Task: estimate the r²SCAN+rVV10, without spin-orbit coupling, over all directions result for monoclinic HfSnO4 (P2/c, No. 13).
Answer: average electron effective mass 0.49 m0

Task: estimate the DFT-r2SCAN result for cubic Th2Ir6B (Fm-3m, No. 225).
Answer: magnetization M 0.00 μB/atom

Task: estimate the DFT-HSE06 result for orthorhombic Hg3V2O8 (Cmce, No. 64).
Answer: average volume per atom 16.0 Å^3/atom

Task: estimate the r²SCAN with the gap of HSE06, with independent particles result for rhombohedral BiSb3Te6 (R3m, No. 160).
Answer: imaginary refractive index k of the film at 193 nm 1.25 and n_film(193 nm) 1.31

Task: estimate the r²SCAN+U, with HSE06's ε∞ result for rhombohedral ZnMnTi2O6 (R3, No. 146).
Answer: ε(0) 22.6

Task: estimate the r²SCAN+rVV10 result for tetragonal Ag2HgSiSe4 (I-4, No. 82).
Answer: magnetization M 0.00 μB/atom

Task: estimate the rev-vdW-DF2 result for orthorhombic Au2O(SeO3)2 (Pba2, No. 32).
Answer: E_form -0.49 eV/atom

Task: estimate the DFT-r2SCAN result for cubic YCu6O8I (Fm-3m, No. 225).
Answer: average volume per atom 12.3 Å^3/atom

Q: What does an optimally tuned hybrid (PBE-based, with a spin-orbit correction) give for orthorhombic MgBe2Se3 (Cmc21, No. 36)?
A: The excess of the minimum direct energy gap over Eg as predicted by the optimally tuned hybrid is 0.10 eV.

Task: estimate the DFT-r2SCAN result for monoclinic Tb4Fe29Si5 (C2/m, No. 12) (remark: 4f moments left out).
Answer: largest local moment 2.77 μ_B, magnetisation μ0M 1.57 T, magnitude of the spin polarisation of the Fermi-level density of states 48 % and min(E_non-FM) − EFM 39 meV per magnetic atom

Q: What does DFT-r2SCAN give for tetragonal Mg2SnSiP4 (I-4, No. 82)?
A: The r2SCAN phonon thermal conductivity in the a direction at 300 K from Boltzmann transport theory is 17.06 W m⁻¹ K⁻¹, the b-axis κl at T = 300 K obtained by solving the BTE with the r²SCAN functional is 17.06 W m⁻¹ K⁻¹, the c-axis phonon thermal conductivity κph at T = 300 K (Boltzmann transport equation, r²SCAN meta-GGA) is 16.59 W m⁻¹ K⁻¹, the phonon MFP at 50% of cumulative κL at 300 K from the Boltzmann transport equation with r2SCAN is 224.8 nm, the directionally averaged lattice thermal conductivity κl at 300 K for a monoisotopic composition (Peierls–Boltzmann equation, r2SCAN) is 17.73 W m⁻¹ K⁻¹ and the 4ph scattering rate Γ_4ph normalised by the total rate for heat-carrying modes at 300 K (BTE with r2SCAN force constants) is 6.0 %.

Q: What does isotropic Eliashberg theory in r²SCAN give for orthorhombic Cs3Ag7 (Cmmm, No. 65)?
A: The r2SCAN-based isotropic Migdal–Eliashberg critical temperature corrected for spin-orbit interaction where applicable is 0.0 K.

Task: estimate the Boltzmann equation in the hybrid HSE06 result for La2Sn2O7 (Fd-3m) (temperature: 300, grain: 20).
Answer: HSE06-BTE ⟨κl⟩ at 300 K 6.55 W m⁻¹ K⁻¹, lowest directional lattice thermal conductivity at 300 K from the Boltzmann transport equation with HSE06 6.55 W m⁻¹ K⁻¹, anisotropy factor κ_lat(max)/κ_lat(min) at T = 300 K from the BTE with the HSE06 hybrid functional 1.00, mean relative phonon linewidth at 300 K (BTE, HSE06) 2.35 %, coherence fraction κC/κL at 300 K (HSE06, BTE) 6.91 % and κl,avg (HSE06, T = 300 K, grain size 20 nm) 2.2 W m⁻¹ K⁻¹

Q: What does DFT-r2SCAN give for double perovskite LiLa2SbO6?
A: The r2SCAN Boltzmann-transport lattice thermal conductivity κl along the best-conducting direction at 300 K is 3.08 W m⁻¹ K⁻¹.

Task: estimate the DFT-r2SCAN result for Gd2Co7B3 (P6/mmm).
Answer: computed VBM–CBM gap 0.00 eV

Q: What does r²SCAN+rVV10 give for hexagonal Sc7P3 (P63mc, No. 186)?
A: The compression modulus is 87 GPa.

Q: What does DFT-r2SCAN give for Ag2HgGeO4 (Fmm2)?
A: The E_form is -0.75 eV/atom.

Q: What does r²SCAN+U give for the (100) surface of TiSn2O4 (P42/mbc)?
A: The specific surface energy is 0.30 J m-2.

Task: estimate the DFT-r2SCAN result for orthorhombic Hf5BN4 (Cmcm, No. 63).
Answer: E_form -1.70 eV/atom

Task: estimate the DFT-r2SCAN result for the (120) surface of Sc4Pd2In5 (Pbam).
Answer: specific surface energy 1.19 J m-2

Q: What does Boltzmann equation in r²SCAN give for corundum-type In2O3 (R-3c)?
A: The coherence fraction κC/(κP + κC) at 300 K from r2SCAN BTE calculations is 1.90 %, the κph anisotropy ratio (max/min, 300 K, r2SCAN-BTE) is 1.00, the smallest principal value of the lattice thermal conductivity tensor at 300 K from the Boltzmann transport equation with r²SCAN is 16.04 W m⁻¹ K⁻¹, the mean ratio of phonon line width to phonon frequency at 300 K (DFT-BTE, r2SCAN) is 1.82 % and the Tr(κL)/3 (r2SCAN, T = 300 K) is 16.0 W m⁻¹ K⁻¹.
As measured, In2O3 (cubic, Ia-3) has a thermal conductivity of 13.09 W/(m K) (single crystal, 298 K).

Task: estimate the r²SCAN+rVV10 result for orthorhombic Cu2HgSiTe2Se2 (Fmm2, No. 42).
Answer: r2SCAN phonon thermal conductivity in the a direction at 300 K from Boltzmann transport theory 0.99 W m⁻¹ K⁻¹, b-axis κl at T = 300 K obtained by solving the BTE with the r²SCAN functional 1.05 W m⁻¹ K⁻¹, c-axis phonon thermal conductivity κph at T = 300 K (Boltzmann transport equation, r²SCAN meta-GGA) 0.76 W m⁻¹ K⁻¹, phonon MFP at 50% of cumulative κL at 300 K from the Boltzmann transport equation with r2SCAN 7.7 nm, directionally averaged lattice thermal conductivity κl at 300 K for a monoisotopic composition (Peierls–Boltzmann equation, r2SCAN) 0.95 W m⁻¹ K⁻¹ and 4ph scattering rate Γ_4ph normalised by the total rate for heat-carrying modes at 300 K (BTE with r2SCAN force constants) 31.5 %

Q: What does DFT-PBEsol give for Ir2NbAl (Fm-3m)?
A: The computed VBM–CBM gap is 0.00 eV.

Task: estimate the DFT-r2SCAN result for the (0 0 1) tetragonal RbReO4 surface (I41/a, No. 88).
Answer: ionisation energy 7.83 eV